{"compound": "NiFe2Cl8", "space_group": "C2/m", "method": "r2SCAN+U+rVV10", "net spin moment [μB/atom]": 0.00}